Simulation summary

When BaYCu2Ga2 (P-3m1) (-2.4% uniaxial strain along [1-100]) is calculated with DFT-PBEsol, the electronic DOS in a window of about ±0.2 eV centered on the Fermi energy is 0.724 states/eV per atom, the strain energy is 2.911 meV per atom and the σ (uniaxial, tension positive) is -1.896 GPa.
When FeCo₇ (No. 123) is calculated with DFT-r2SCAN, the electronic DOS in a window of about ±0.2 eV centered on the Fermi energy is 0.572 states/eV per atom, the electron spin polarization in an energy window around EF is -56.39 %, the maximum local spin moment is 2.886 μB and the energy relative to the Fm-3m phase is 2.19 meV per atom.
We ran DFT-HSE06 on Pb₂Pd₃O₅ (No. 65) (P = 15 GPa) (remark: doubtful) and found that its electronic DOS in a window of about ±0.2 eV centered on the Fermi energy is 0.077 states/eV per atom.
We ran DFT-PBEsol on TiNi4In3 (I4/mmm) and found that its electronic DOS in a window of about ±0.2 eV centered on the Fermi energy is 0.433 states/eV per atom.
We ran DFT-HSE06 on Ge₃S₂Te₄ (No. 156) (P = 3 GPa) and found that its electronic DOS in a window of about ±0.2 eV centered on the Fermi energy is 0.444 states/eV per atom.
We ran DFT-HSE06 on MoCu (No. 51) and found that its electronic DOS in a window of about ±0.2 eV centered on the Fermi energy is 0.541 states/eV per atom and its Fermi velocity averaged over the Fermi surface is 5.011 10⁵ m/s.
When SrFe₂Se₆ (No. 162) (P = 0.5 GPa) is calculated with PBEsol+SOC (remark: doubtful: the cell's symmetry or starting geometry may have kept it from a lower structure), the electronic DOS in a window of about ±0.2 eV centered on the Fermi energy is 0.768 states/eV per atom, the maximum local spin moment is 0.801 μB and the magnitude of the largest atomic orbital magnetic moment is 0.057 μB.
We ran DFT-PBEsol on Zr4MoN5 (R-3m) and found that its electronic DOS in a window of about ±0.2 eV centered on the Fermi energy is 0.443 states/eV per atom.
When WRh₂Al (No. 123) (biaxial ε∥ = -1%, (100) plane) is calculated with vdW-DF-cx, the electronic DOS in a window of about ±0.2 eV centered on the Fermi energy is 0.298 states/eV per atom and the Fermi velocity averaged over the Fermi surface is 6.184 10⁵ m/s.
When Cr5Fe3 (Cmmm) is calculated with DFT-PBEsol, the electronic DOS in a window of about ±0.2 eV centered on the Fermi energy is 1.048 states/eV per atom, the electron spin polarization in an energy window around EF is 33.70 %, the G_VRH is 116.8 GPa, the polycrystalline Young's modulus (Hill) is 304.0 GPa, the maximum local spin moment is 1.939 μB and the Poisson's ratio (Voigt–Reuss–Hill average) is 0.301.
We ran vdW-DF-cx on NbPtSe₂Te₂ (No. 164) and found that its electronic DOS in a window of about ±0.2 eV centered on the Fermi energy is 0.450 states/eV per atom.
When MgYRh₂Sn₂ (No. 164) (using the MgYRh₂Ge₂ cell parameters) is calculated with DFT-PBEsol, the electronic DOS in a window of about ±0.2 eV centered on the Fermi energy is 0.412 states/eV per atom, the G_VRH is 66.48 GPa, the polycrystalline Young's modulus (Hill) is 177.1 GPa, the elastic stiffness coefficient c11 is 325.7 GPa, the elastic stiffness coefficient c12 is 154.8 GPa and the elastic stiffness coefficient c13 is 127.4 GPa.
When Ti₄Ru₅Al (No. 123) (+2.4% strain applied along the [100] axis) is calculated with OFR2, the electronic DOS in a window of about ±0.2 eV centered on the Fermi energy is 0.248 states/eV per atom.
When Hf4VC2N3 (I4mm) is calculated with DFT-r2SCAN, the electronic DOS in a window of about ±0.2 eV centered on the Fermi energy is 0.415 states/eV per atom.
We ran MS2 on HfTi₃C₂N₂ (No. 47) and found that its electronic DOS in a window of about ±0.2 eV centered on the Fermi energy is 0.272 states/eV per atom.
When Li2MoF6 (P312) (-1.5% biaxial strain in the (0001) plane) is calculated with DFT (LDA), the electronic DOS in a window of about ±0.2 eV centered on the Fermi energy is 0.856 states/eV per atom, the electron spin polarization in an energy window around EF is 100 % and the maximum local spin moment is 1.611 μB.
We ran WC on HfTe₂ (No. 164) and found that its electronic DOS in a window of about ±0.2 eV centered on the Fermi energy is 0.311 states/eV per atom and its Fermi velocity averaged over the Fermi surface is 5.088 10⁵ m/s.
When Co5Pt2PdNi2 (P4/mmm) is calculated with DFT-PBEsol, the electronic DOS in a window of about ±0.2 eV centered on the Fermi energy is 1.349 states/eV per atom, the electron spin polarization in an energy window around EF is -73.16 % and the maximum local spin moment is 1.775 μB.
When rutile VO₂ (No. 136) (+0.75% [110]/[001] shear strain) is calculated with vdW-DF, the electronic DOS in a window of about ±0.2 eV centered on the Fermi energy is 0.503 states/eV per atom, the electron spin polarization in an energy window around EF is 98.97 % and the maximum local spin moment is 1.022 μB.
When Mg₄Au₃Ge (No. 166) is calculated with SCAN, the electronic DOS in a window of about ±0.2 eV centered on the Fermi energy is 0.277 states/eV per atom.
When WV₄ (No. 87) (biaxial ε∥ = +2%, (001) plane) is calculated with rev-vdW-DF2, the electronic DOS in a window of about ±0.2 eV centered on the Fermi energy is 1.473 states/eV per atom.
We ran DFT-r2SCAN on CoRuP2 (P21/m) (-0.5% uniaxial strain along [010]) and found that its electronic DOS in a window of about ±0.2 eV centered on the Fermi energy is 0.318 states/eV per atom, its strain energy is 0.286 meV per atom and its σ (uniaxial, tension positive) is -1.171 GPa.
When HfAuAg₄ (No. 216) is calculated with DFT-PBEsol, the electronic DOS in a window of about ±0.2 eV centered on the Fermi energy is 0.571 states/eV per atom.
We ran DFT-PBEsol on Ti₂Nb₂MoNi (No. 99) (biaxial ε∥ = -1.5%, (110) plane) and found that its electronic DOS in a window of about ±0.2 eV centered on the Fermi energy is 1.066 states/eV per atom, its strain energy is 3.657 meV per atom and its mean in-plane stress (negative in compression) is -2.687 GPa.
We ran optB88-vdW on Sc₄SnSe₃ (No. 65) and found that its electronic DOS in a window of about ±0.2 eV centered on the Fermi energy is 0.495 states/eV per atom.
We ran DFT-HSE06 on HfPd (No. 129) and found that its electronic DOS in a window of about ±0.2 eV centered on the Fermi energy is 0.517 states/eV per atom, its Fermi velocity averaged over the Fermi surface is 3.158 10⁵ m/s, its G_VRH is 61.18 GPa, its polycrystalline Young's modulus (Hill) is 160.6 GPa, its elastic stiffness coefficient c11 is 191.2 GPa and its elastic stiffness coefficient c12 is 125.9 GPa.
When Ta₃MoSi₂ (No. 42) is calculated with DFT (LDA), the electronic DOS in a window of about ±0.2 eV centered on the Fermi energy is 0.800 states/eV per atom.
We ran r2SCAN+SOC on TiRh₇ (No. 225) (remark: doubtful: the k-mesh, or the interpolation on it, may be too coarse) and found that its electronic DOS in a window of about ±0.2 eV centered on the Fermi energy is 0.845 states/eV per atom.
When ScZr2Ag3Al3 (Amm2) is calculated with MVS, the electronic DOS in a window of about ±0.2 eV centered on the Fermi energy is 0.487 states/eV per atom.
When Hf₂Pt₂Co₂ZnGa (No. 115) is calculated with DFT-PBEsol, the electronic DOS in a window of about ±0.2 eV centered on the Fermi energy is 0.654 states/eV per atom, the electron spin polarization in an energy window around EF is -21.25 % and the maximum local spin moment is 0.988 μB.
We ran DFT-HSE06 on Ni₃AuSn₂Sb (No. 8) (biaxially strained by +3% in the (001) plane, cell otherwise fixed) and found that its electronic DOS in a window of about ±0.2 eV centered on the Fermi energy is 0.352 states/eV per atom.
When Sr₂IrPt₃In₄ (No. 115) (P = 1.5 GPa) is calculated with DFT (LDA), the electronic DOS in a window of about ±0.2 eV centered on the Fermi energy is 0.492 states/eV per atom.